Computed values

## Ta2Nb3CN4 (space group P3m1, trigonal), Si replacing C, 1/4 substitution
DFT-PBE results
a: 2.997 Å
c: 14.56 Å
average distance from the impurity site to the 6 nearest atoms: 2.378 Å
volumetric strain based on volume per atom: 2.498 %

## BiSbSe2Te (space group R3m), sheet, 1 layer
PBE+D3 results
EA: 4.68 eV

## ZrTi2NbN4 (space group R3m), (11-20) surface, 7.7 Å film
DFT-PBE results
density of states within about 0.2 eV of the Fermi energy: 0.493 states/eV per atom

## cubic BAs (space group F-43m)
DFT (LDA) results
hole conductivity effective mass (directional harmonic mean): 0.239 m₀

## TaNbW5Mo (space group R3m), neutral W vacancy (next to 1 Mo, 1 Nb, 3 Ta and 9 W), 32-atom cell, from the pure elements
optB88-vdW results
remark: doubtful: it includes the strain energy of another functional's geometry
defect formation energy: 3.37 eV

## ZrTiS4 (space group Pc, monoclinic)
PET-MAD-S 1.6 (machine-learned potential) results
E_form: -1.51 eV atom⁻¹

## 2H-TaS2 (space group P63/mmc), sheet, 1 layer
PET-OMAD-S (machine-learned potential) results
remark: doubtful: it includes the strain energy of another functional's geometry
E_form: -1.11 eV atom⁻¹

## CdZn3SeSTe2 (space group Cm, monoclinic), neutral antisite Se on the Cd sublattice, 32-atom supercell, elemental reference states
PET-OMat-S+D3(BJ) (machine-learned potential) results
defect formation energy: 2.03 eV

## Ga4Al2SbAs5 (space group Cm)
DFT-r2SCAN results
hole conductivity effective mass (directional harmonic mean): 0.155 m₀

## antimony telluride (space group R-3m, rhombohedral), nanosheet, 2-layer slab
optB88-vdW results
effective mass of electrons: 0.09 m₀

## Ga2AsSb (space group P3m1), (11-20) surface, 8.4 Å film
DFT-r2SCAN results
EA: 3.83 eV

## TiGeSi (space group F222, orthorhombic), Al replacing Ge, 1/12 substitution
DFT-PBE results
substitution energy E_sub: 0.03 eV